formula; symmetry; theory; volume [Å³/atom]
GeSi5C5Sn; Cm; MACE-MPA-0 (machine-learned potential); 13.0